Formula & Functional & N-H distance (new bond in the second product) [Å] & N-H Mayer bond order (new bond in the second product) & Hirshfeld charge on the N in the second product [e] \\
\hline
gas-phase abstraction SiH(N(CH3)2)3 + NH2 → SiH(N(CH2)(CH3))(N(CH3)2)2 + NH3 & ωB97X-D3(BJ) & 1.01 & 1.00 & -0.33 \\